Computed values

HSE06 hybrid DFT run on amorphous InGaZnO4, interstitial H (charge 0; as H on metal; nearest metals Zn at 1.7 Å, Zn at 1.8 Å, In at 2.4 Å, Zn at 2.5 Å and In at 3.2 Å) (remark: not checked against measurements; a learned potential made the glass) finished: energy above the mean of the adjacent charge states, positive if this form is never stable, only the hydride counted at -1 = 2.23 eV